DFT results

AgCrP₂Se₆ [C2, monoclinic] / r²SCAN+rVV10 / vibrational free energy (200 K) 8 meV/atom
ordered BeSn₀.₅Ge₀.₅As₂ [I4̄, tetragonal] / r2SCAN meta-GGA / vibrational free energy (298 K) 5 meV/atom
ordered Mg₀.₄Cd₀.₂Zn₀.₄S [I4̄m2, tetragonal] / r2SCAN meta-GGA / vibrational free energy (298 K) -4 meV/atom
GaS₂ [P1̄, triclinic] / r²SCAN+rVV10 / vibrational free energy (298 K) -3 meV/atom